Calculated properties

* F_O defect in a-In-Ga-Zn-O with a cation ratio of In:Ga:Zn = 2:2:1, O site with d(O–Ga) = 1.79 Å and d(O–In) = 2.10, 2.12 Å in the defect-free cell: r2SCAN (remark: a learned potential made the glass; not checked against measurements; one site in one model; in a larger cell the conduction band may take its electrons) (+/-) defect level below the bottom of the conduction band -0.85 eV
* O vacancy next to 2 substitutional N on 2 neighboring O sites, near the interface of amorphous HfO2 on amorphous In2O3, 1.3 angstroms inside the In2O3 (amorphous) from interface 1: TASK (remark: one site in one model; one charge is only metastable; the glass itself may hold the carrier; the same calculation in HSE06 missed its lab check) Fermi level above the amorphous In2O3 VBM at which charge states +2 and +1 have equal formation energy 2.33 eV
* CHOH* → CH* + OH* on Co(0001): rev-vdW-DF2 TS C···O distance (bond cleavage) 1.95 angstrom, modulus of the imaginary harmonic frequency of the transition structure on a rigid slab 326 cm^-1, net Bader charge of the adsorbate at the transition state -0.68 e, zero-point vibrational energy correction to the forward reaction barrier -0.03 eV
* cubic C (space group Fd-3m), substitutional sulfur neighboring an interstitial hydrogen atom, charge +1, atom: S with 1 H at 1.28 Å and 4 C at 1.71 to 1.80 Å, part of the defect: HSE06 ΔSCF on r2SCAN geometries (remark: such values missed their lab check, which had only other elements) S 2p binding energy minus that of sulfur substituting for carbon in charge state +2 -2.58 eV
* Ti_5 on TiN(111) whose next N layer is fully replaced by O: r2SCAN+rVV10 (remark: an idealized termination; this method missed its lab check; reactions weren't searched for, so a lower one may exist) energy of the surface-bond-breaking configuration relative to the lowest-energy intact configuration -1.26 eV
* bare Cu(111) surface, reaction [C6H5S]* + Ru(EtCp)2 → EtCp* + [C6H5S]Ru(EtCp) (Ru(EtCp)2 = bis(ethylcyclopentadienyl)ruthenium) at a full inhibitor layer of benzenethiol (bound by PhSH → C6H5S* + ½ H2; 5.4 per nm²), less one molecule per cell,, at a gas pressure of 10 Pa, in a 1.48 nm² simulation cell: transition-state theory on rev-vdW-DF2//r2SCAN+rVV10 (remark: not checked against measurements; a higher saddle may lie on the way; an inhibitor lifts off the surface, over an unknown barrier; from a constrained structure, not a true saddle; the separated products may be too high; with estimated vibrations) log10 of the net turnover frequency in s⁻¹ at 150 °C, neglecting competing reactions -33.8, log10 of the net turnover frequency in s⁻¹ at 250 °C, neglecting competing reactions -27.5, log10 of the net turnover frequency in s⁻¹ at 350 °C, neglecting competing reactions -23.1
* F_O defect in a-In-Ga-Zn-O with a cation ratio of In:Ga:Zn = 1:3:2, O site with d(O–Ga) = 1.87 Å and d(O–In) = 2.07, 2.07 Å in the defect-free cell: DD-PBE0 (remark: a learned potential made the glass; not checked against measurements; one site in one model) O vacancy filling energy relative to ½F2 (q = 0 empty, q = +1 filled, EF at the CBM, negative if exothermic) -3.27 eV, O vacancy filling energy relative to ½F2 (q = +2 empty, q = +1 filled, EF at the CBM, negative if exothermic) -5.78 eV
* gas-phase DEA pathway of B(SiH3)2 with B(SiH3)⁻ as the ionic fragment and SiH3 as the neutral fragment: B2GP-PLYP-D3(BJ)//ωB97X-D3(BJ) (remark: not checked against measurements) reaction threshold energy from thermochemistry at 0 K 2.45 eV